Simulation summary

Within r2SCAN+rVV10, rhombohedral GeSn (space group R-3m, no. 166) is found to have a density of states within about 0.4 eV of the Fermi level of 0.108 states/eV per atom.

The (11-20) facet of hexagonal N2PSnTi4 (space group P-6m2, no. 187) (4.7-Å-thick slab) was studied in HSE06, where its work function equals 3.7 eV.

Ca2Ir2GaAl (space group C2/c) was studied in MACE-MPA-0 (machine-learned potential), where its formation energy equals -0.6 eV per atom.

Within rev-vdW-DF2, monoclinic Ge2Pd2S4SeTe (space group Cm, no. 8) (remark: doubtful: two programs disagree under rev-vdW-DF2) is found to have an electron effective mass of 0.33 electron masses.

The (110) facet of tetragonal Cu2LaSbSn (space group P4/nmm, no. 129) (8.8-Å-thick slab) was studied in r2SCAN (remark: doubtful: the cells may differ in a second way, such as a distortion that only some of them made, so their differences needn't come from the stated change), where its work function equals 3.8 eV.

A neutral missing germanium atom (3-fold site) in monoclinic Au2Ge3Sr2 (space group P21/m, no. 11) (28 atoms per supercell) was studied in r2SCAN+SOC, where its density of states within about 0.4 eV of the Fermi level equals 0.352 states/eV per atom.

The (010) facet of double perovskite AlCa2O6Ta (10.8-Å-thick slab) was studied in r2SCAN, where its electron affinity equals 2.2 eV.

Gallium incorporated on the indium sublattice (site 4 of 6) in monoclinic As2In6NP3 (space group Cm, no. 8) (dopant: Ga, 16.7%) was studied in HSE06, where its calculated widest gap near the Fermi level equals 0.560 eV and its calculated gap between filled and empty levels equals 0.560 eV.

Within r2SCAN, a neutral missing ruthenium atom in orthorhombic Al3PtRu2 (space group Cmmm, no. 65) (24 atoms per supercell) is found to have a mean outward shift of the defect site's first shell of neighbours of -0.019 Å and a largest shift of a host atom of 0.042 Å.

tetragonal Ir8Nb (space group I4/mmm, no. 139) was studied in PET-OMAD-S (machine-learned potential), where its formation energy equals -0.2 eV per atom.

Within PBEsol, tin incorporated on the phosphorus sublattice in monoclinic CsCuNaP (space group P21/m, no. 11) (1 out of 8) is found to have a calculated widest gap near the Fermi level of 0.426 eV and a calculated gap between filled and empty levels of 0.000 eV.

Within HSE06, the (110) facet of tetragonal Au2Ge2Sr (space group P4/nmm, no. 129) (6.7-Å-thick slab) is found to have a work function of 3.9 eV.

trigonal NbV5 (space group P-3m1, no. 164) was studied in PET-OMat-S (machine-learned potential) (remark: without LO-TO splitting), where its highest zone-center phonon equals 259 cm⁻¹.

Within EV93, a neutral O interstitial in Pt2AgSn4 (space group R-3m) (28-atom cell) is found to have a density of states within about 0.4 eV of the Fermi level of 0.314 states/eV per atom.

A neutral O vacancy (next to 4 Cd and 2 Zn) in Mg2CdZnO4 (space group P4/mmm) (32-atom cell) was studied in HSE06, where its calculated widest gap near the Fermi level equals 1.226 eV and its calculated gap between filled and empty levels equals 1.226 eV.

Within r2SCAN, the (100) facet of tetragonal AgAu6In2 (space group P42/mnm, no. 136) (17.8-Å-thick slab) is found to have a work function of 4.5 eV.

Within MGGAC, the (001) surface of MgPd2 (space group Pnma) (16.2 Å film) is found to have a calculated band gap of 0.0 eV.

Aluminum incorporated on the boron sublattice in tetragonal B2Cu2O6Sr (space group I4/mcm, no. 140) (1 out of 8) was studied in r2SCAN (remark: not the ground state), where its largest spin moment on one atom equals 0.677 μB.

Within optB88-vdW, bismuth incorporated on the selenium sublattice (site 4 of 4) in trigonal Pt3SSe4Te (space group P3m1, no. 156) (1 out of 16) (remark: doubtful: it includes the strain energy of another functional's geometry) is found to have a substitution energy of 0.5 eV.

K substituting for La (15-fold site) in La3Cu (space group Pnma) (1 in 24) was studied in BEEF-vdW (remark: doubtful: it includes the strain energy of another functional's geometry), where its substitution energy equals 1.5 eV.

Within PBEsol+D3, monoclinic CdIn7Se8 (space group Pm, no. 6) (dopant pair: middle) (remark: doubtful: it includes the strain energy of another functional's geometry) is found to have an interaction energy of the pair (negative for attraction) of 0.213 eV.

Within r2SCAN, Cd substituting for Al in Ag2AlBO4 (space group I-4) (1 in 4) is found to have a lattice constant a of 4.828 Å, a lattice constant c of 7.685 Å, a mean distance from the doped site to its 4 nearest neighbours of 2.148 Å and a change in volume per atom of 3.102 %.

Within r2SCAN, monoclinic KRbSe5 (space group Cm, no. 8) is found to have a lattice constant a of 10.81 Å, a lattice constant b of 8.454 Å and a lattice constant c of 5.185 Å.

VSe (space group P63/mmc) was studied in PBEsol (remark: not the ground state), where its density of states within about 0.4 eV of the Fermi level equals 0.994 states/eV per atom, its spin polarisation near the Fermi level equals 45.90 % and its largest spin moment on one atom equals 1.824 μB.